DFT results

r2SCAN+rVV10 predicts that BaCuSeF (P4/nmm) has a density of 6.19 g/cm³, an energy above competing phases of -31 meV/atom and a cohesive energy of 4.76 eV/atom.

r2SCAN meta-GGA predicts that orthorhombic Cu2RbS4Ta (Ama2, #40) has a density of 4.43 g/cm³, an energy above competing phases of -16 meV/atom and a cohesive energy of 4.57 eV/atom.

DFT (PBE) gives hexagonal P4Rh6Sc (P-6m2, #187) a density of 8.44 g/cm³, an energy above competing phases of 27 meV/atom, a cohesive energy of 5.64 eV/atom and a states at Fermi level of 0.45 per eV per atom.

r2SCAN meta-GGA gives MgNiP2 (P21/c) a density of 3.60 g/cm³ and a cohesive energy of 3.73 eV/atom.

r2SCAN meta-GGA predicts that monoclinic GeNaNbO5 (Cc, #9) has a density of 4.32 g/cm³, an energy above competing phases of -6 meV/atom and a cohesive energy of 5.60 eV/atom.

r2SCAN+rVV10 predicts that orthorhombic Bi2S4Sr (Pnma, #62) has a density of 5.85 g/cm³, an energy above competing phases of 1 meV/atom and a cohesive energy of 3.81 eV/atom.

r2SCAN meta-GGA predicts that monoclinic Cs3Tl5 (C2/c, #15) has a density of 6.58 g/cm³, an energy above competing phases of 35 meV/atom, a cohesive energy of 1.72 eV/atom and a states at Fermi level of 0.32 per eV per atom.

optB86b-vdW predicts that hexagonal TaTe (P63/m, #176) has a density of 9.25 g/cm³ and a states at Fermi level of 1.041 per eV per atom.

r2SCAN+rVV10 gives cubic Au3HRb4 (Im-3m, #229) a density of 6.15 g/cm³, an energy above competing phases of 68 meV/atom and a cohesive energy of 2.33 eV/atom.

r2SCAN+rVV10 gives monoclinic Be2F7K3 (C2/c, #15) (non-spin-polarized) a density of 2.56 g/cm³ and a cohesive energy of 4.75 eV/atom.

r2SCAN meta-GGA gives LiCaVO4 (Imma) a density of 3.19 g/cm³, an energy above competing phases of 66 meV/atom and a cohesive energy of 5.63 eV/atom.

r2SCAN+rVV10 gives Zn2SbI (I-42d) a density of 5.19 g/cm³, an energy above competing phases of 40 meV/atom and a cohesive energy of 2.14 eV/atom.

r2SCAN meta-GGA gives cubic BaMg (Pm-3m, #221) a density of 3.19 g/cm³, an energy above competing phases of 20 meV/atom, a cohesive energy of 1.93 eV/atom and a states at Fermi level of 0.78 per eV per atom.

DFT (PBEsol) gives rhombohedral Li2Sb3Sn4 (R-3m, #166) a density of 6.31 g/cm³ and a states at Fermi level of 0.39 per eV per atom.

r2SCAN meta-GGA gives monoclinic FIO3Pb (Pm, #6) a density of 6.57 g/cm³, an energy above competing phases of 49 meV/atom and a cohesive energy of 3.29 eV/atom.

r2SCAN meta-GGA gives rhombohedral Li2Pb2Te3 (R-3m, #166) a density of 6.42 g/cm³, an energy above competing phases of 10 meV/atom and a cohesive energy of 3.02 eV/atom.

r2SCAN meta-GGA gives cubic Br6Cs2IrTl (Fm-3m, #225) a density of 5.36 g/cm³ and a cohesive energy of 3.05 eV/atom.

HSE06+D3 predicts that rhombohedral Se3SnZr (R3m, #160) has a density of 5.98 g/cm³ and an energy above competing phases of 59 meV/atom.

r2SCAN meta-GGA gives hexagonal NSi3Zr5 (P63/mcm, #193) a density of 6.04 g/cm³, an energy above competing phases of -4 meV/atom, a cohesive energy of 6.42 eV/atom and a states at Fermi level of 0.36 per eV per atom.

r2SCAN+rVV10 gives triclinic As4K2Pb2S9 (P1, #1) a density of 3.94 g/cm³, an energy above competing phases of 53 meV/atom and a cohesive energy of 3.36 eV/atom.

r2SCAN meta-GGA predicts that Li4Zn3Ge (P-4m2) has a density of 4.37 g/cm³, an energy above competing phases of 5 meV/atom, a cohesive energy of 2.12 eV/atom and a states at Fermi level of 0.20 per eV per atom.

r2SCAN meta-GGA gives orthorhombic AlAuGeSe4 (Pccm, #49) a density of 5.19 g/cm³, an energy above competing phases of 12 meV/atom and a cohesive energy of 3.51 eV/atom.

r2SCAN meta-GGA gives cubic Br6NaScTl2 (Fm-3m, #225) a density of 4.94 g/cm³ and a cohesive energy of 3.25 eV/atom.

r2SCAN+rVV10 gives Pb2SnGeTe4 (Cmmm) a density of 7.30 g/cm³, an energy above competing phases of 46 meV/atom and a cohesive energy of 3.25 eV/atom.

DFT (PBEsol) predicts that orthorhombic Ca4Li3N4Os (Cmmm, #65) has a density of 3.83 g/cm³ and a states at Fermi level of 0.34 per eV per atom.

r2SCAN meta-GGA gives hexagonal AlCeNi (P-62m, #189) a density of 6.84 g/cm³, an energy above competing phases of -33 meV/atom, a cohesive energy of 4.62 eV/atom and a states at Fermi level of 0.64 per eV per atom.

optB86b-vdW predicts that tetragonal CsHgSb (P4/nmm, #129) has a density of 6.82 g/cm³, an energy above competing phases of 61 meV/atom and a states at Fermi level of 0.33 per eV per atom.

DFT (PBEsol) predicts that hexagonal C2HfW (P63/mmc, #194) has a density of 14.57 g/cm³ and a states at Fermi level of 0.03 per eV per atom.

DFT (PBEsol) gives rhombohedral CCd6Sc2Sn (R3m, #160) a density of 7.35 g/cm³ and a states at Fermi level of 0.45 per eV per atom.

optB86b-vdW gives orthorhombic antimony selenide iodide (Pmn21, #31) a density of 5.32 g/cm³ and an energy above competing phases of 119 meV/atom. In experiments on SbSeI (Pnma), the density is 5.88 g/cm³ (298 K, X-ray).

r2SCAN meta-GGA gives tetragonal N2SrTi (P4/nmm, #129) a density of 4.68 g/cm³ and a cohesive energy of 5.62 eV/atom.

r2SCAN meta-GGA predicts that TiBeSi (P63/mmc) has a density of 3.73 g/cm³, an energy above competing phases of 40 meV/atom, a cohesive energy of 4.93 eV/atom and a states at Fermi level of 0.22 per eV per atom.